compound	case	functional	remark	d_min(Ni–Si) [Å]	d_max(Ni–Si) [Å]	d(Ni–Zr_ads) [Å]
clean NiSi(010) surface (indexed in Pnma with b as the shortest axis)	surface Ni atom (bonded to 4 Si, and to Zr of the adsorbate; 0.1 Å below the adsorbate-free surface's top heavy atom) beside intact adsorbed Zr(NEtMe)4, adsorbed at an areal density of 0.44/nm²	r2SCAN+rVV10	the thin slab distorts; the surface is metastable, as it has a lower form; partly dissociated, with a bond stretched by over 18%	2.21	2.36	2.99